Computed values

stannite copper cadmium tin sulphide (space group I-42m), Gd-for-Cd substitution, 1 in 4 | DFT (PBEsol) | lattice constant a: 5.592 Å | lattice constant c: 10.80 Å | mean distance from the doped site to its 4 nearest neighbours: 2.632 Å | change in volume per atom: 1.980 %
Pb3S2Se (space group P2_1/m) | DFT (r2SCAN) | lattice constant a: 7.401 Å | lattice constant b: 4.272 Å | lattice constant c: 10.47 Å | density: 7.672 g/cm³ | mean distance to the nearest neighbour: 3.004 Å | β of the conventional cell: 90.06 °
ZrV2Te6 (space group C2/m) | r2SCAN+D3(BJ) | lattice constant a: 14.69 Å | lattice constant b: 3.744 Å | lattice constant c: 9.335 Å | density: 6.477 g/cm³ | mean distance to the nearest neighbour: 2.742 Å | β of the conventional cell: 106.8 °
Rb2Cd2OSe2 (space group C2/m) | DFT (r2SCAN) | lattice constant a: 13.21 Å | lattice constant b: 4.299 Å | lattice constant c: 7.855 Å
NbMo7 (space group R-3m) | DFT (r2SCAN) | lattice constant a: 8.952 Å | lattice constant c: 10.98 Å
Ga2Si2O7 (space group C2/m), In-for-Ga substitution, 1 in 8 | DFT (r2SCAN) | lattice constant a: 6.325 Å | lattice constant b: 8.123 Å | lattice constant c: 4.657 Å | mean distance from the doped site to its 6 nearest neighbours: 2.223 Å | change in volume per atom: 1.327 %
Ti4V2C3N3 (space group P3m1), O-for-N substitution (site 2 of 3), 11.1% O | DFT (r2SCAN) | lattice constant a: 2.990 Å | lattice constant c: 14.63 Å | mean distance from the doped site to its 6 nearest neighbours: 2.217 Å | change in volume per atom: 0.299 %
Cu4Al3 (space group R3m), Zn substituting for Al (site 3 of 3), 16.7% Zn | DFT (r2SCAN) | lattice constant a: 2.706 Å | lattice constant c: 43.23 Å | mean distance from the doped site to its 12 nearest neighbours: 2.637 Å | change in volume per atom: -0.797 %
Pt10GeSi4 (space group P-1), As substituting for Si (site 2 of 2), 1 in 8 | DFT (r2SCAN) | lattice constant a: 4.128 Å | lattice constant b: 5.578 Å | lattice constant c: 10.75 Å | mean distance from the doped site to its 8 nearest neighbours: 2.594 Å | change in volume per atom: 1.009 %
Fe13Ge3 (space group Pm-3m), Sc-for-Fe substitution (site 1 of 4), 1 in 26 | DFT (r2SCAN) | lattice constant a: 5.813 Å | mean distance from the doped site to its 8 nearest neighbours: 2.662 Å | change in volume per atom: 2.566 %
Hf3Zr3CN3 (space group P1), Ti-for-Zr substitution (next to 2 C and 4 N), 1 in 9 | DFT (r2SCAN) | lattice constant a: 3.226 Å | lattice constant b: 5.627 Å | mean distance from the doped site to its 6 nearest neighbours: 2.309 Å | change in volume per atom: -1.234 %
BaTiO3 (barium metatitanate) (space group Amm2), Ca-for-Ba substitution, 1 in 8 | DFT (r2SCAN) | lattice constant a: 3.949 Å | lattice constant b: 5.681 Å | lattice constant c: 5.723 Å | mean distance from the doped site to its 12 nearest neighbours: 2.803 Å | change in volume per atom: -1.416 %
Ti2WMoC3 (space group P1), Cr-for-Ti substitution (site 2 of 2), 1 in 8 | DFT (r2SCAN) | lattice constant a: 3.033 Å | lattice constant b: 5.223 Å | lattice constant c: 5.240 Å | mean distance from the doped site to its 5 nearest neighbours: 2.084 Å | change in volume per atom: -1.198 %
Ba2BiNbO6 (space group C2/c) | DFT (PBEsol) | lattice constant a: 8.461 Å | lattice constant b: 8.645 Å | lattice constant c: 8.462 Å
Y5Zn2Bi (space group I4/mcm) | DFT (r2SCAN) | lattice constant a: 8.143 Å | lattice constant c: 12.95 Å
Cr3Ge (space group Pm-3n), Fe substituting for Ge, 1 in 8 | DFT (r2SCAN) | lattice constant a: 4.543 Å | mean distance from the doped site to its 12 nearest neighbours: 2.518 Å | change in volume per atom: -0.237 %
YGaSe2 (space group R-3m) | DFT (r2SCAN) | lattice constant a: 4.116 Å | lattice constant c: 21.69 Å
MgCd5S4Te2 (space group Cm) | DFT (r2SCAN) | lattice constant a: 15.88 Å | lattice constant b: 4.306 Å | lattice constant c: 10.19 Å
Fe6CSi2 (space group P-62m), In-for-Si substitution, 1 in 6 | DFT (r2SCAN) | lattice constant a: 6.226 Å | lattice constant c: 2.920 Å | mean distance from the doped site to its 9 nearest neighbours: 2.560 Å | change in volume per atom: 4.131 %
Na2GaF5 (space group C2/m) | hybrid DFT (HSE06) | lattice constant a: 6.622 Å | lattice constant b: 10.35 Å | lattice constant c: 3.792 Å | density: 3.284 g/cm³ | mean distance to the nearest neighbour: 2.006 Å | mean distance from Ga to its 6 nearest neighbours: 1.892 Å
Hf2Sn, (001) surface slab, about 14 Å thick | DFT (PBEsol) | lattice constant a: 3.638 Å | mean distance to the nearest neighbour: 2.995 Å | height between the outermost atoms: 12.51 Å
PbSnTe2 (space group Amm2), Al substituting for Sn, 1 in 6 | r2SCAN+rVV10 | lattice constant a: 4.548 Å | lattice constant b: 4.500 Å | lattice constant c: 12.72 Å | mean distance from the doped site to its 5 nearest neighbours: 2.800 Å | change in volume per atom: -0.762 %
MnAu7 (space group I4/mmm) | DFT (PBEsol) | lattice constant a: 5.759 Å | lattice constant c: 8.091 Å
Ba2Ir3O9 (space group I23), Sr-for-Ba substitution, 1 in 4 | DFT (r2SCAN) | lattice constant a: 9.420 Å | mean distance from the doped site to its 9 nearest neighbours: 2.756 Å | change in volume per atom: -1.014 %
Cu3Sn (space group P6_3/mmc), Pt-for-Cu substitution, 8.33% Pt | DFT (r2SCAN) | lattice constant a: 5.527 Å | lattice constant c: 4.321 Å | mean distance from the doped site to its 12 nearest neighbours: 2.739 Å | change in volume per atom: 1.723 %
Hf2Ti2BiSb (space group I4mm), Ga-for-Sb substitution, 1 in 5 | DFT (r2SCAN) | lattice constant a: 3.965 Å | lattice constant c: 15.67 Å | mean distance from the doped site to its 9 nearest neighbours: 2.768 Å | change in volume per atom: -0.976 %
CsHSe (space group R3m) | DFT (r2SCAN) | lattice constant a: 5.708 Å | lattice constant c: 10.91 Å
CuPN2 (space group I-42d), Fe substituting for P, 1 in 8 | DFT (r2SCAN) | lattice constant a: 4.467 Å | lattice constant c: 7.848 Å | mean distance from the doped site to its 4 nearest neighbours: 1.901 Å | change in volume per atom: 2.313 %
Sr2CoTeO6 (space group P2_1/c), Ni-for-Co substitution, 1 in 4 | DFT (r2SCAN) | lattice constant a: 5.638 Å | lattice constant b: 5.606 Å | lattice constant c: 9.720 Å | mean distance from the doped site to its 6 nearest neighbours: 2.080 Å | change in volume per atom: -0.376 %
Ti4NiGe3 (space group I4/mcm) | DFT (PBEsol) | lattice constant a: 9.740 Å | lattice constant c: 4.943 Å | density: 6.629 g/cm³ | mean distance to the nearest neighbour: 2.521 Å | shortest distance between two atoms: 2.427 Å
Cd3Hg2Se5 (space group Cm), In-for-Cd substitution (site 2 of 2), 1 in 9 | DFT (r2SCAN) | lattice constant a: 7.572 Å | lattice constant b: 21.84 Å | lattice constant c: 4.369 Å | mean distance from the doped site to its 4 nearest neighbours: 2.639 Å | change in volume per atom: 1.193 %
A15 V3Ge, Cr-for-Ge substitution, 1 in 8 | DFT (r2SCAN) | lattice constant a: 4.726 Å | mean distance from the doped site to its 12 nearest neighbours: 2.613 Å | change in volume per atom: -0.604 %